Simulation summary

La2Pd4ZnSi3 (P-4m2, no. 115) by r2SCAN => interband ε2 (0.5 eV) 92, interband ε2 (0.75 eV) 48, interband ε2 (1 eV) 25, interband ε2 (1.25 eV) 17, interband ε2 (1.5 eV) 16, interband ε2 (2 eV) 13
Y6Ir2Sn (Immm, no. 71) by r2SCAN => interband ε2 (0.5 eV) 52, interband ε2 (0.75 eV) 41, interband ε2 (1 eV) 29, interband ε2 (1.25 eV) 28, interband ε2 (1.5 eV) 23, interband ε2 (2 eV) 19
Ti3BO (Cmcm, no. 63) by r2SCAN => interband ε2 (0.5 eV) 56, interband ε2 (0.75 eV) 33, interband ε2 (1 eV) 30, interband ε2 (1.25 eV) 27, interband ε2 (1.5 eV) 21, interband ε2 (2 eV) 17
NbV2Si (Cmcm, no. 63) by r2SCAN => interband ε2 (0.5 eV) 56, interband ε2 (0.75 eV) 51, interband ε2 (1 eV) 41, interband ε2 (1.25 eV) 35, interband ε2 (1.5 eV) 27, interband ε2 (2 eV) 25
MgPd3Pt2 (P21/m) by r2SCAN => interband ε2 (0.5 eV) 121, interband ε2 (0.75 eV) 69, interband ε2 (1 eV) 48, interband ε2 (1.25 eV) 36, interband ε2 (1.5 eV) 24, interband ε2 (2 eV) 17
Pt2B (P63/mmc, no. 194) by r2SCAN => interband ε2 (0.5 eV) 85, interband ε2 (0.75 eV) 38, interband ε2 (1 eV) 25, interband ε2 (1.25 eV) 19, interband ε2 (1.5 eV) 18, interband ε2 (2 eV) 15
LaCuAgZn3 (P-6m2, no. 187) by r2SCAN => interband ε2 (3 eV) 6.5, interband ε2 (5 eV) 7.5
B2 ZrPt by r2SCAN => interband ε2 (0.5 eV) 45, interband ε2 (0.75 eV) 38, interband ε2 (1 eV) 29, interband ε2 (1.25 eV) 20, interband ε2 (1.5 eV) 14, interband ε2 (2 eV) 8.0
chromium metal (Pm-3n, no. 223) by r2SCAN => interband ε2 (0.5 eV) 121, interband ε2 (0.75 eV) 113, interband ε2 (1 eV) 81, interband ε2 (1.25 eV) 64, interband ε2 (1.5 eV) 51, interband ε2 (2 eV) 41
DyPtGe (Pnma, no. 62) by r2SCAN => interband ε2 (0.5 eV) 28, interband ε2 (0.75 eV) 24, interband ε2 (1 eV) 20, interband ε2 (1.25 eV) 16, interband ε2 (1.5 eV) 18, interband ε2 (2 eV) 14
Ba2Au4GeSi3 (P-4m2, no. 115) by r2SCAN => interband ε2 (0.5 eV) 63, interband ε2 (0.75 eV) 32, interband ε2 (1 eV) 21, interband ε2 (1.25 eV) 18, interband ε2 (1.5 eV) 18, interband ε2 (2 eV) 13
Ti5Ge2Bi (I4/mcm, no. 140) by r2SCAN => interband ε2 (0.5 eV) 57, interband ε2 (0.75 eV) 33, interband ε2 (1 eV) 24, interband ε2 (1.25 eV) 21, interband ε2 (1.5 eV) 20, interband ε2 (2 eV) 18